First-principles data

formula & space group & case & theory & remark & result & lab value \\
\hline
Ni$_3$Fe & #129 & (100) surface plane, film thickness 7.3 Å & HSE06 & - & WF 4.09 eV & - \\
HfGeSiN4 & I212121 & - & HSE06 & - & calculated widest DOS gap near the Fermi level E$_F$ 3.908 eV; calculated energy separation between the highest filled and lowest empty states 3.908 eV & - \\
galena (PbS) & Fm-3m & Rh substituting for Pb, 1 in 16 & HSE06 & doubtful & total spin magnetic moment of the cell 1 μB; maximum site-projected spin moment 0.537 μB & - \\
MgCdSSe & #26 & (010) surface plane, film thickness 21.5 Å & r²SCAN+D4 & - & conduction band minimum below the vacuum level 4.15 eV & - \\
MgO (magnesium monoxide) & #186 & (11$\bar{2}$0) surface plane, film thickness 4.9 Å & vdW-DF & - & conduction band minimum below the vacuum level 2.45 eV & MgO (Fm-3m): electron affinity 1.2 eV \\
Mg$_{13}$Mn & #12 & (110) surface plane, film thickness 14.2 Å & LDA & not the ground state; doubtful & spin polarization ratio near the Fermi energy -19.03 % & - \\
Mg$_3$TaPd$_4$ & #123 & (110) surface plane, film thickness 8.3 Å & HSE06 & - & N(E) within ~0.2 eV of E$_F$ 0.436 states/eV per atom & - \\
Hf2Ru6C & Fm-3m & - & GGA-PBEsol & - & mean atomic volume 13.8 Å³ per atom & - \\
cubic Cu2 Ho1 In1 & No. 225 & (110)-oriented surface, 4.6 Å slab & GGA-PBEsol & doubtful & N(E) within ~0.2 eV of E$_F$ 1.513 states/eV per atom; spin polarization ratio near the Fermi energy -68.94 % & - \\
Hg$_5$Se$_2$Te$_3$ & #44 & - & optB88-vdW & doubtful: it includes the strain energy of another functional's geometry & formation enthalpy -0.18 eV atom⁻¹ & - \\
LaRu$_2$Sb$_2$ & #129 & V$_\text{Ru}^{0}$ center (5-fold site), vs. pure elements, 30 atoms/cell & PET-OMAD-S (machine-learned potential) & - & E$_f$ -0.35 eV & - \\
Hf3NbC4 & Cmmm & O substituting for C (next to 4 Hf and 2 Nb), 1 in 16 & GGA-PBEsol & - & substitutional energy -3.48 eV & - \\